Calculated properties

Q: What does DFT (r2SCAN) give for GaSr2SbO6 in I4/m, #87?
A: The shortest Ga–O distance is 1.98 angstrom, the shortest Sb–O distance is 1.98 angstrom and the shortest Sr–O distance is 2.61 angstrom.

Task: estimate the DFT (r2SCAN) result for double perovskite IrPr2NaO6.
Answer: shortest Ir–O distance 1.94 angstrom, shortest Na–O distance 2.23 angstrom and shortest Pr–O distance 2.36 angstrom

Q: What does DFT (r2SCAN) give for Na2Se3 in Pnma?
A: The smallest selenium–selenium separation d_min is 2.42 angstrom and the shortest Na–Se distance is 2.97 angstrom.

Task: estimate the r2SCAN+rVV10 result for Ni2SbTe2 in P63/mmc, #194.
Answer: shortest Ni–Te distance 2.55 angstrom and shortest Ni–Sb distance 2.60 angstrom